Task: estimate the r²SCAN result for the (11-20) face of CoPd2Ni4 in R3m (6.4 Å film).
Answer: specific surface energy 1.95 J m-2